DFT results

| Compound | Space group | Method | Bulk elastic modulus [GPa] |
|---|---|---|---|
| Li8Nb8WMo9B54 | P31m | r2SCAN | 262 |